tetragonal ScFeC (001) in P4<sub>2</sub>/mmc | r2SCAN | surface energy σ: 2.13 J/m²
CrN in P-6m2, (11-22) surface | r2SCAN | surface energy σ: 1.65 J/m²
monoclinic Mo<sub>2</sub>O<sub>5</sub> in Pc | r2SCAN+U | incompressibility: 58 GPa
Nb2MoTe4 in P21/m | r2SCAN+rVV10 | formation energy: -0.32 eV atom⁻¹